In2NP (space group P3m1) was studied in r2SCAN (remark: without LO-TO splitting), where its highest optical phonon frequency at Γ equals 496 cm^-1.